Computed values

Compound	Space group	Theory	Surface energy γ [J m-2]
(001) Ag8Hg3RhSe16Sn4 surface	Cm	r²SCAN	0.15